* Se adatom on free-standing monolayer SnSe (puckered): HSE most stable charge with Fermi level in mid gap 0.00 e, highest stable charge 0.00 e, lowest stable charge -2 e
* gas-phase dissociative ionization e⁻ + NiF(dmamp) → NiF⁺ + dmamp + 2 e⁻, dmamp: 1-dimethylamino-2-methyl-2-propoxo: B2GP-PLYP-D3(BJ)//ωB97X-D3(BJ) (remark: not checked against measurements) thermochemical threshold energy at 0 K 14.01 eV
* wurtzite GaN with Sc on 16.7% of the cation sites, stress-free, one quasi-random Ga40Sc8N48 cell: r2SCAN+rVV10 effective coordination number of Ga 4.0, mean bond length of Ga 1.952 Å, effective coordination number of Sc 4.0, mean bond length of Sc 2.069 Å, effective coordination number of N 3.9, mean bond length of N 1.966 Å
* H/Si(100)-(2×1) at one H per dimer atom, reaction EtOH → OEt* + H* (by O-H scission, opening one of the surface's Si-Si bonds; EtOH = ethanol), A = 1.18 nm², P = 10 Pa: transition-state theory on HSE06-D3(BJ)//r2SCAN+rVV10 (remark: r2SCAN+rVV10 missed its lab check on sticking probabilities) Arrhenius activation energy of the reaction from the adsorbed state (250 °C) 1.10 eV, log10 of the rate constant of the reaction from the adsorbed state in s⁻¹ (250 °C) 1.1, log10 of the reverse rate constant in s⁻¹ (250 °C) -3.6, log10 of the reaction probability per collision (250 °C) -12.2
* clean (111) facet of Cu, tricarbonyl(trimethylenemethane)ruthenium adsorbed on a full inhibitor layer of iodoethane (bound by EtI → C2H5* + I*; 2.7 per nm²), 1.48 nm² supercell: r2SCAN+rVV10 shortest distance from the molecule's O to an inhibitor's I 3.69 Å, height of the precursor's Ru above the undisturbed layer's top heavy atom 3.4 Å, net Bader charge of the adsorbed molecule -0.02 e
* amorphous InGaZnO4, Ga atom (with a share of the trapped electrons; neighbours O at 1.84, 1.90 and 1.99 Å; nearest metal Zn at 2.51 Å; 1.69 Å from the defect) at an O vacancy (charge 0; the missing O was bonded to 1 In, 1 Ga and 2 Zn; nearest metals Ga at 1.7 Å, Zn at 1.8 Å, Zn at 2.3 Å, In at 2.4 Å and Zn at 3.2 Å): LAK ΔSCF on r2SCAN geometries (remark: not checked against measurements; a learned potential made the glass) core-level Ga 2p binding-energy shift (relative to its element's mean in the defect-free film) -0.96 eV
* wurtzite-type GaN with erbium substituted on 25% of the cation sites, fully relaxed, single Ga36Er12N48 SQS, single domain: r2SCAN+rVV10 (remark: this method missed its lab check) piezoelectric constant d33 10.5 pm/V, piezoelectric constant d31 -4.6 pm/V, piezoelectric constant d15 -4.5 pm/V, piezoelectric constant d33,f of a clamped film (along c) 6.22 pm/V
* quartz (SiO2) (P3221), As–Sn complex (As_Si–Sn_Si), charge +1, atom: Sn with 4 O at 1.89 to 2.00 Å, part of the defect: r²SCAN Bader charge of Sn (ground state) 2.53 e
* reaction Ir(CH2CHCHCH2)(Cp)* → Ir(Cp)* + CH2CHCHCH2* on Ir(211): harmonic transition-state theory on optB88-vdW//rev-vdW-DF2 (remark: the same calculation in rev-vdW-DF2 missed its lab check on barriers) log10 of the forward rate constant in s⁻¹ (200 °C) 11.8, log10 of the forward rate constant in s⁻¹ (300 °C) 12.0, log10 of the forward rate constant in s⁻¹ (400 °C) 12.2, log10 of the backward rate constant in s⁻¹ (300 °C, per site at unit coverages) -4.9, log10 of the reaction probability per collision from the gas (300 °C) 0.0
* cyclo[CH(Si)CHCHCHCH]* on Si-terminated HfSi(210) (b < c < a setting): optB88-vdW//rev-vdW-DF2 (remark: the same calculation in rev-vdW-DF2 missed its lab check) formation energy (against SiH4(g), CH4(g) and H2(g)) 5.31 eV
* aqueous cleavage of the Si-Si bond of SiH(OH)-SiH2 in the ring SiH(OH)(SiH2)4 (a cluster model of amorphous silicon) by F⁻, 3 extra explicit H2O, [etchant] = 1 M, associative pathway: ωB97M-V/SMD//B3LYP-D4 (remark: this method missed its lab check) Gibbs energy of the reactant complex relative to the separated reactants (25 °C) 20.8 kJ/mol, Gibbs energy of the first transition state relative to the separated reactants (Si-F forms, 25 °C) 30.7 kJ/mol, Gibbs energy of the first intermediate relative to the separated reactants (adduct, 25 °C) 27.0 kJ/mol, Gibbs energy of the second transition state relative to the separated reactants (Si-Si breaks, 25 °C) 36.4 kJ/mol, Gibbs energy of the second intermediate relative to the separated reactants (with the bond broken and a new group on the center, 25 °C) 25.0 kJ/mol, Gibbs energy of the third transition state relative to the separated reactants (H transfer, 25 °C) 28.7 kJ/mol
* amorphous Ga2O3, O atom (bonded to 3 Ga; 2.92 Å from the defect) at interstitial H (charge +1; as a hydroxyl; nearest metals Ga at 2.3 Å, Ga at 2.3 Å, Ga at 2.8 Å, Ga at 2.8 Å and Ga at 3.2 Å): LAK on r2SCAN geometries (remark: such values missed their lab check; a learned potential made the glass) quadrupole coupling C_Q of ¹⁷O 3.58 MHz